Computed values

tetragonal Ag2Cl3Cs3I2 (I4/mmm, no. 139) was studied in LAK (remark: doubtful: it includes the strain energy of another functional's geometry), where its formation energy from the elements equals -1.51 eV atom⁻¹. SrPdSi3 (I4mm) was studied in PET-OMAD-S (machine-learned potential), where its formation energy from the elements equals -0.61 eV atom⁻¹. Within TM, trigonal BIn5N3P3 (P3m1, no. 156) (remark: doubtful: it includes the strain energy of another functional's geometry) is found to have a formation energy from the elements of 0.08 eV atom⁻¹. tetragonal FSeY (P4/nmm, no. 129) was studied in SevenNet-0 (machine-learned potential), where its formation energy from the elements equals -2.84 eV atom⁻¹. Within r2SCAN+D3(BJ), tetragonal AlHf2Pt2Sb (I-42d, no. 122) is found to have a formation energy from the elements of -1.10 eV atom⁻¹. Within DFT-LDA, monoclinic As4Ge6PSb (Cm, no. 8) (remark: doubtful: it includes the strain energy of another functional's geometry) is found to have a formation energy from the elements of 0.02 eV atom⁻¹. tetragonal Ir5TaW4 (P4/mmm, no. 123) was studied in r2SCAN+rVV10, where its formation energy from the elements equals -0.36 eV atom⁻¹. Within HSE06 hybrid DFT, tetragonal Ni4Pd4Pt (I4/mmm, no. 139) (remark: doubtful: it includes the strain energy of another functional's geometry) is found to have a formation energy from the elements of -0.18 eV atom⁻¹.